First-principles data

With one-shot HSE06 on r²SCAN+rVV10 orbitals and geometries, we obtain for a freestanding HfO2 membrane with (101) faces and 8 cation layers, derived from the tetragonal P42/nmc polymorph (indexed to lattice parameters 3.6, 3.6 and 5.2 Å, clean slab with relaxed in-plane lattice vectors, areas of the bulk-truncated slab) (remark: not checked against measurements; the film left that phase as it relaxed, and what it became depends on the search) a slab energy in excess of the bulk crystal divided by the total area of both surfaces of 0.565 J/m2 and an energy above the bulk monoclinic (P21/c) polymorph of 254.0 meV per cation.